First-principles data

r²SCAN+rVV10 gives a free-standing (101) film of 2 cation layers cut from anatase (I41/amd) TiO2 (bare) (remark: not checked against measurements) a surface excess stress parallel to the cell edge of length 3.77 Å (positive values indicate tension) of 1.77 N/m, a surface stress perpendicular to the 3.77 Å cell edge (tensile positive) of 0.17 N/m and a surface shear stress magnitude along the 3.77 Å cell vector of 0.00 N/m.